Calculated properties

* RuRh2Co in R-3m: DFT-PBEsol magnetic moment 0.46 μB per atom